Experiment gives BaSi2 (orthorhombic BaSi2 type, Pnma) a density of 3.68 g/cm³. According to LAK, orthorhombic BaSi₂ (Pnma) has a calculated density of 3.67 g cm⁻³, an energy relative to competing phases of 141 meV atom⁻¹ and a density of states at the Fermi level of 0.26 per eV per atom. At the r2SCAN+rVV10 level, cubic K₂B₁₂H₁₂ (Fm-3) shows a calculated density of 1.29 g cm⁻³, an energy relative to competing phases of -98 meV atom⁻¹ and a cohesive energy per atom of 4.46 eV/atom. At the r²SCAN level, RuZn6 (Fm-3m) shows a calculated density of 7.86 g cm⁻³, an energy relative to competing phases of -35 meV atom⁻¹, a cohesive energy per atom of 2.32 eV/atom and a density of states at the Fermi level of 0.41 per eV per atom. When BiMnO3 (perovskite) is measured, the density is 8.43 g/cm³ (from unit-cell volume). At the r2SCAN+U level, monoclinic perovskite BiMnO₃ (C2/c) shows a calculated density of 8.41 g cm⁻³. According to PBE, triclinic CeTa₂O₆ (P-1) has a calculated density of 7.65 g cm⁻³, an energy relative to competing phases of 54 meV atom⁻¹ and a cohesive energy per atom of 7.32 eV/atom. According to r²SCAN, orthorhombic LaCu₅Al₃ (Cmcm) has a calculated density of 6.06 g cm⁻³, a cohesive energy per atom of 4.05 eV/atom and a density of states at the Fermi level of 0.38 per eV per atom. According to r2SCAN+D4, ThNBr (P4/nmm) has a calculated density of 8.41 g cm⁻³ and an energy relative to competing phases of -335 meV atom⁻¹. According to r²SCAN, trigonal Ca₆La₂O₉ (P-31m) has a calculated density of 4.16 g cm⁻³, an energy relative to competing phases of 95 meV atom⁻¹ and a cohesive energy per atom of 5.96 eV/atom. At the r²SCAN level, KCaZr2F11 (P-1) shows a calculated density of 3.15 g cm⁻³ and a cohesive energy per atom of 5.58 eV/atom. At the rev-vdW-DF2 level, YZrN (R3m) (no spin) shows a calculated density of 5.93 g cm⁻³ and a density of states at the Fermi level of 0.549 per eV per atom. At the r2SCAN+U level, MnCrO5 (C2/c) shows a calculated density of 3.54 g cm⁻³, an energy relative to competing phases of 126 meV atom⁻¹ and a density of states at the Fermi level of 0.17 per eV per atom. According to r²SCAN, rhombohedral LiMn₃CrO₈ (R3m) has a calculated density of 4.38 g cm⁻³, an energy relative to competing phases of 33 meV atom⁻¹ and a cohesive energy per atom of 5.02 eV/atom.